[HSE06 hybrid DFT] CuHg2AlSe4(102) surface (I-4, #82), terminated by Se over CuHg2AlSe2, from the bulk band edges: IP = 5.77 eV
[r²SCAN+rVV10] Cd2TeSe(102) surface (I-42d, #122), terminated by Cd over Cd2Te2Se2: change in distance of the outermost Cd atoms from the slab midplane on relaxation = -0.59 angstrom
[HSE06 hybrid DFT] monoclinic ZrO2 (P21/c), La on Zr's site next to Sc on Zr's site: metastable ε(2-/-) − Ev = 1.25 eV, metastable Ec − ε(2-/-) = 3.96 eV
[HSE06 hybrid DFT] Zn4P6N12S (I-43m), S vacancy (remark: further charges may be stable): ε(0/2+) − Ev = 2.71 eV, Ec − ε(0/2+) = 3.11 eV, ε(2-/0) − Ev = 4.33 eV, Ec − ε(2-/0) = 1.49 eV
[r²SCAN+rVV10] Ca2GeBr6 (P-31m, #162): energy above the convex hull = 6 meV/atom, E_coh per atom = 3.65 eV/atom, ρ = 3.74 g/cm³
[HSE06 hybrid DFT] Ca2HfO4 (Pbam, #55), N replacing O (N_O), Wyckoff position 4g (0.23, 0.04, 0) (remark: further charges may be stable): ε(2+/3+) − Ev = 0.50 eV, Ec − ε(2+/3+) = 4.97 eV, ε(0/2+) − Ev = 1.19 eV, Ec − ε(0/2+) = 4.27 eV, ε(-/0) − Ev = 1.99 eV, Ec − ε(-/0) = 3.47 eV
[r²SCAN+rVV10] Sr3Si2As4(010) surface (C2/c, #15), terminated by Sr over SrAs2: change in distance of the outermost Sr atoms from the slab midplane on relaxation = -0.16 angstrom
[r2SCAN meta-GGA] two-layer pseudowollastonite (CaSiO3), (11-1) surface, terminated by Ca over O, SiO, O and Ca: E_surf = 0.94 J/m2
[r²SCAN+rVV10 with HSE06 band edges] MgCdTe2 (Pmc21, #26), F replacing Te (F_Te), at (0, 0.16, 0.63), Wyckoff 2a: ε(-/+) − Ev = 1.54 eV, Ec − ε(-/+) = 0.87 eV
[r²SCAN with HSE06 band edges] melilite-type Ba2ZnGe2O7, Al replacing Ge (Al_Ge): zero-phonon line for electron capture in charge state 0 = 3.38 eV, Franck–Condon shift for electron capture at charge 0 = 1.10 eV, average phonon energy for electron capture in charge state 0 = 50 meV, lower-bound Huang-Rhys factor for capture of an electron by the defect with charge 0 = 21.7, classical NMP barrier (e⁻ capture, initial charge state 0) = 1.19 eV, PL peak position for radiative electron capture by the 0 charge state = 2.28 eV
[r²SCAN with HSE06 band edges] normal spinel Mg2TiO4 (Fd-3m), Cl on O's site, in the growth that favours it most (remark: further charges may be stable): E_f(q = +1, EF = E_VBM) = -2.16 eV, E_f(q = 0, EF = E_VBM) = 1.95 eV
[DD-RSH-CAM] chalcopyrite MgSnP2, H at an interstitial site (H_i): ε(-/+) − Ev = 1.67 eV, Ec − ε(-/+) = 0.58 eV
[r2SCAN meta-GGA] Hf4CN3(110) surface (Pm-3m, #221), terminated by half a layer of Hf2N2 over Hf2CN: isotropic part of the surface stress tensor (positive for tension) = 2.5 N/m
[r2SCAN meta-GGA] ZrCu4Ag(110) surface (F-43m, #216), terminated by half a layer of Cu over ZrCu2Ag: isotropic part of the surface stress tensor (positive for tension) = 1.8 N/m
[r²SCAN+rVV10] SrCaBr4 (P2/m, #10): energy per unit area required to peel a layer from the bulk = 9.3 meV/Å², exfoliation energy per atom = 52 meV/atom, E_exf (lower-energy stacking) = 10.0 meV/Å², single-layer ionization energy (IE) = 7.95 eV
[r²SCAN+rVV10 with HSE06 band edges] HgZn3Se4 (Pmn21, #31): p-type Fermi-level pinning energy relative to the valence band maximum = -0.39 eV, n-type pinning energy below the conduction band minimum = 0.07 eV